| Compound | Symmetry | Case | Method | Result |
|---|---|---|---|---|
| Ag24FeO32Sb7 | P1 | - | r²SCAN | volumetric mass density 7.58 g/cc; energy relative to competing phases 9 meV atom⁻¹; atomization energy per atom 3.60 eV per atom |
| SrBiO3 | R3 | (0001) surface | r²SCAN | surface energy per unit area 0.79 J/m2 |